First-principles data

Q: What does PET-OMAD-S (machine-learned potential) give for beta-Nb2C (uniaxial strain ∥ [11-20]: -2%)?
A: The elastic strain energy is 4.119 meV atom⁻¹ and the applied uniaxial stress (σ > 0 for tension) is -4.794 GPa.

Task: estimate the r2SCAN meta-GGA result for K2N2Cl (C2/m, No. 12) (uniaxial strain ∥ [100]: +0.75%).
Answer: calculated bandgap 0.00 eV